DFT results

Q: What does r2SCAN give for an O atom (bonded to 1 In and 3 Ga; 3.21 Å from the defect) at an O vacancy holding one H (charge +1; as H on metal; the missing O was bonded to 2 Ga and 1 Zn; nearest metals Ga at 1.8 Å, Zn at 2.0 Å, Ga at 2.8 Å, Zn at 3.2 Å and In at 3.3 Å) in amorphous InGaZnO4 (remark: such values missed their lab check; a learned potential made the glass)?
A: The quadrupole coupling C_Q of ¹⁷O is -3.59 MHz and the field-gradient asymmetry η is 0.88.